Crystal; Case; Functional; Remark; C 1s core ionization energy (relative to the vacuum level of the surface with no adsorbate, calibrated using one experimental peak) [eV]
α-cristobalite SiO2(101) with 4.9 single silanols per nm²; "C atom (in C4H12NO3Si; bonded to 2 H, N and C) of the adsorbed product of the step O-SiH2(NEt2)* + O3 → O-SiH2(NEtCHMe-OOOH)* (earlier: SiH2(NEt2)2 binds at O-H and loses NEt2 as HNEt2), coverage 0.61 per nm²"; r2SCAN ΔSCF on r2SCAN+rVV10 geometries; "its lab check passed, but had no case like this; the product may have lower forms"; 291.40
bare amorphous Al2O3; "C atom (in C2H5O; bonded to 2 H, O and C) of reacted EtOH (split into C2H5O (on Al) and H (on O)), coverage 0.90 per nm²"; r2SCAN ΔSCF on r2SCAN+rVV10 geometries; "one small patch, and a learned potential made the glass; other products may be lower"; 291.78